crystal	space group	system	functional	average effective mass of holes in HSE06 neglecting spin–orbit interaction [m_e]
IrSiS	P21/c, No. 14	carriers: holes	HSE06 without spin-orbit coupling, averaged at 300 K, over all directions	0.41
Mg7Be15In2Te24	P1	carriers: both	HSE06 without spin-orbit coupling, averaged at 300 K, over all directions	0.72